Mg5(AsO4)3F [P63/m]; r²SCAN, without spin-orbit coupling, over all directions; CBM effective mass 0.44 m₀
CuPt-ordered Ga₀.₅Al₀.₅As; HSE06 with spin-orbit coupling where it matters, over all directions; CBM effective mass 0.11 m₀
rhombohedral Nb₂Sr₃O₈ [R3̄m, No. 166]; r²SCAN, without spin-orbit coupling, over all directions; CBM effective mass 0.46 m₀
zinc-blende Ge₀.₅Si₀.₅; HSE06 with spin-orbit coupling where it matters, over all directions; CBM effective mass 0.28 m₀
tetragonal CdBeGe₂As₄ [I4̄, No. 82]; HSE06 with spin-orbit coupling where it matters, over all directions; CBM effective mass 0.23 m₀
tetragonal SiSe₂ [I4̄2d, No. 122]; r2SCAN; CBM effective mass 0.46 m₀
HfMo2O8 [P-3m1]; r²SCAN+rVV10, without spin-orbit coupling, over all directions; CBM effective mass 1.07 m₀
monoclinic Pb₃Ca₂O₈ [C2/m, No. 12]; r²SCAN, over all directions; CBM effective mass 0.38 m₀